Computed values

formula  symmetry  method  result
Y2Zr3Sn4  P21/c  r2SCAN meta-GGA  states at the Fermi level per eV per atom of its element (Y 4d) 0.78; states at the Fermi level per eV per atom of its element (Zr 4d) 1.19; states at the Fermi level per eV per atom of its element (Sn 5s) 0.007; states at the Fermi level per eV per atom of its element (Sn 5p) 0.099
CoGaGe2  Cmcm  r2SCAN meta-GGA  states at the Fermi level per eV per atom of its element (Co 3d) 0.67; states at the Fermi level per eV per atom of its element (Ga 4s) 0.078; states at the Fermi level per eV per atom of its element (Ga 4p) 0.12; states at the Fermi level per eV per atom of its element (Ge 4s) 0.10; states at the Fermi level per eV per atom of its element (Ge 4p) 0.095
orthorhombic Ag₂AuZn₃  Fmmm, orthorhombic  r2SCAN meta-GGA  states at the Fermi level per eV per atom of its element (Ag 4d) 0.037; states at the Fermi level per eV per atom of its element (Au 5d) 0.047; states at the Fermi level per eV per atom of its element (Zn 3d) 0.004
monoclinic Ir₄Y₃Zr₇  C2/m, monoclinic  r2SCAN meta-GGA  states at the Fermi level per eV per atom of its element (Y 4d) 0.87; states at the Fermi level per eV per atom of its element (Zr 4d) 0.87; states at the Fermi level per eV per atom of its element (Ir 5d) 0.23